First-principles data

1. amorphous MoO3 with 4.1 OH per nm² (a model of molybdenum's native oxide), carrying the product of O-H* + Ru(tmm)(CO)3 → O-Ru(CO)3(tmm·H)*, reaction Ru(CO)3(tmm·H)* + H2 → Ru(CO)2(tmm·H)(H2)* + CO, 1.46 nm² cell: r²SCAN+rVV10 (remark: one patch of a glass that a learned potential made) Ru–H separation at the saddle point for the bond that forms 2.71 angstrom, dTS(Ru–C) of the bond cleaved in the reaction 3.46 angstrom, lower limit of the transition-state imaginary frequency 97 cm-1, zero-point energy correction to the transition-state energy relative to the separated reactants 0.01 eV